DFT results

Task: estimate the HSE06 result for an oxygen interstitial in melt-quenched amorphous O$_{0.6667}$Zr$_{0.1667}$Si$_{0.1667}$ (remark: this method missed its lab check; a learned potential made the glass).
Answer: spread (1σ) across sites of the vertical defect level above E$_v$ for charge +1 to 0 0.39 eV and spread (1σ) across sites of the vertical defect level above E$_v$ for charge -1 to -2 0.50 eV

Task: estimate the HSE06 result for an oxygen vacancy in melt-quenched amorphous O$_{0.5714}$Al$_{0.2857}$Mg$_{0.1429}$ (remark: this method missed its lab check; a learned potential made the glass; only 3 of 6 sites gave a value; often inside a band).
Answer: spread (1σ) across sites of the vertical defect level above E$_v$ for charge -1 to -2 0.25 eV

Q: What does HSE06 give for silver in an interstitial position in melt-quenched amorphous O$_{0.6}$Y$_{0.4}$ (remark: this method missed its lab check; a learned potential made the glass; often inside a band)?
A: The spread (1σ) across sites of the vertical defect level above E$_v$ for charge +2 to +3 is 0.07 eV and the spread (1σ) across sites of the vertical defect level above E$_v$ for charge +1 to +2 is 0.22 eV.

Task: estimate the HSE06 result for silver in an interstitial position in melt-quenched amorphous O$_{0.625}$Al$_{0.25}$Hf$_{0.125}$ (remark: this method missed its lab check; a learned potential made the glass).
Answer: spread (1σ) across sites of the vertical defect level above E$_v$ for charge +3 to +2 0.35 eV, spread (1σ) across sites of the vertical defect level above E$_v$ for charge +2 to +1 0.40 eV, spread (1σ) across sites of the vertical defect level above E$_v$ for charge 0 to +1 0.35 eV, spread (1σ) across sites of the vertical defect level above E$_v$ for charge 0 to -1 0.33 eV and spread (1σ) across sites of the vertical defect level above E$_v$ for charge -1 to 0 0.24 eV

Task: estimate the HSE06 result for a molybdenum-for-germanium substitution in melt-quenched amorphous O$_{0.6667}$Ge$_{0.3333}$ (remark: this method missed its lab check; a learned potential made the glass).
Answer: spread (1σ) across sites of the vertical defect level above E$_v$ for charge +2 to +1 0.20 eV, spread (1σ) across sites of the vertical defect level above E$_v$ for charge +1 to +2 0.17 eV, spread (1σ) across sites of the vertical defect level above E$_v$ for charge +1 to 0 0.28 eV, spread (1σ) across sites of the vertical defect level above E$_v$ for charge 0 to +1 0.25 eV and spread (1σ) across sites of the vertical defect level above E$_v$ for charge -1 to 0 0.20 eV

Task: estimate the HSE06 result for Hf on Sn's site in amorphous ZnSnO3 (remark: this method missed its lab check; a learned potential made the glass).
Answer: spread (1σ) across sites of the vertical defect level above E$_v$ for charge +1 to 0 0.40 eV

Q: What does HSE06 give for Pd on Zr's site in amorphous ZrO2 (remark: this method missed its lab check; a learned potential made the glass)?
A: The spread (1σ) across sites of the vertical defect level above E$_v$ for charge +1 to 0 is 0.47 eV, the spread (1σ) across sites of the vertical defect level above E$_v$ for charge 0 to -1 is 0.59 eV, the spread (1σ) across sites of the vertical defect level above E$_v$ for charge -1 to 0 is 0.46 eV, the spread (1σ) across sites of the vertical defect level above E$_v$ for charge -1 to -2 is 0.63 eV, the spread (1σ) across sites of the vertical defect level above E$_v$ for charge -2 to -1 is 0.32 eV and the spread (1σ) across sites of the vertical defect level above E$_v$ for charge -3 to -2 is 0.34 eV.

Task: estimate the HSE06 result for a tin-for-aluminum substitution in melt-quenched amorphous O$_{0.6364}$Zr$_{0.1818}$Al$_{0.1818}$ (remark: this method missed its lab check; a learned potential made the glass; only 2 of 6 sites gave a value).
Answer: spread (1σ) across sites of the vertical defect level above E$_v$ for charge +1 to 0 0.15 eV